Computed values

At the r2SCAN level, ScZrN (space group P-6m2) shows a volume per atom of 16 Å³/atom.